RbLi2F3 (Immm, no. 71)
functional: SevenNet-l3i5 (machine-learned potential)
bulk modulus: 42 GPa

MnFe2Si (Fm-3m), Pt substituting for Si, 1 in 8
functional: PBEsol+DMFT
largest lasting moment of a d shell in the paramagnet: 2.583 μB
largest instantaneous moment of a d shell: 2.969 μB